Calculated properties

At the DFT-LDA level, ZrO2 (polar orthorhombic, No. 29) doped with Ta on 12.5% of cation sites and N on 6.25% of anion sites (fully relaxed, one Zr28Ta4O60N4 SQS, uniform switching through the tetragonal P4_2/nmc structure) (remark: the same calculation in r2SCAN+rVV10 missed its lab check; real films switch at far lower fields) shows an intrinsic coercive field from the path's steepest slope (forward) of 10.5 MV/cm and an intrinsic coercive field from the path's steepest slope (backward) of 12.5 MV/cm.